First-principles data

reaction Ru(EtCp)(dmpd)* → Ru(cyclo[C(CH2CH2)CHCHCHCH])(dmpd)* + H* on Ru(10-11), dmpd: 2,4-dimethylpentadienyl by r²SCAN+rVV10//rev-vdW-DF2 (remark: this method puts whole depositions too far uphill) → reaction energy at infinite separation of the adsorbed species -3.84 eV